DFT results

compound	space group	case	theory	remark	net spin moment of the cell [μB]	largest spin moment on one atom [μB]
Mn3PtN	P-4m2, No. 115	V_Mn^0 (site 2 of 2), 40-atom host supercell	HSE06 hybrid DFT	-	4.214	3.511
CaF2	Fm-3m	Mn substituting for Ca, 1 in 8	DFT (PBEsol)	-	5	4.512
GaAl2P3	P3m1, No. 156	V_P^0 (next to 4 Al), 24-atom host supercell	PBEsol+D3	doubtful: the moment doesn't fit the electron count, so bands are partly filled on this k-mesh	0.777	0.148
ordered ZnS0.6Se0.4	R3m, No. 160	P_S (site 2 of 3), dopant: P, 11.1%	r2SCAN meta-GGA	doubtful	0.428	0.066
Li2CaHfF8	I-4, No. 82	Zn_Li (site 2 of 2), 1-in-4 replacement	r2SCAN+rVV10	-	1	0.271
ordered GaP0.5As0.5	P-4m2, No. 115	Ga_As^0, 32-atom host supercell	r2SCAN meta-GGA	doubtful: the moment doesn't fit the electron count, so bands are partly filled on this k-mesh	0.592	0.096
B3Si	Imma	Ni substituting for Si (site 1 of 2), 1 in 8	r2SCAN+rVV10	-	2	0.843
Ca5CoO6	C2/m	F substituting for O (site 2 of 2), 1 in 18	DFT (PBEsol)	-	8	2.391
ZnAu2F8	P21/c	Ga substituting for Zn, 1 in 4	r2SCAN+D4	-	0.999	0.116
K8Au2TeCl5	Cmmm	far pair	HSE06 hybrid DFT	-	2	0.665
FrNa2P	Pmmn, No. 59	C_P, 1-in-8 replacement	r2SCAN+rVV10	-	1.074	0.744
SrMg2F6	P-31m	Cu substituting for Mg, 1 in 6	r2SCAN meta-GGA	-	1	0.788